Computed values

- monoclinic HfO2(001) after amination, with bridge-bonded NH2 at 3.8 nm⁻² and bridge-bonded OH at 3.8 nm⁻², surface Hf atom (bonded to 5 O and N, and to F of the adsorbate; 1.3 Å below the adsorbate-free surface's top heavy atom) beside reacted F2 (split into F (on N) and F (on Hf)), coverage 0.95 per nm²: r²SCAN+rVV10 (remark: the surface is metastable, as it has a lower form; other products may be lower) minimum bond distance r_min(Hf–O) 2.00 Å, length of the longest hafnium–oxygen bond 2.21 Å, length of the Hf–N bond 2.41 Å, surface–adsorbate Hf–F bond length 2.14 Å